DFT results

[r²SCAN+rVV10] Rb₃Sc₃ThTe₈ (space group R3̄m, #166): formation enthalpy = -1.46 eV/atom
[DFT-r2SCAN] HoMoO4F (space group P21/c): formation enthalpy = -3.10 eV/atom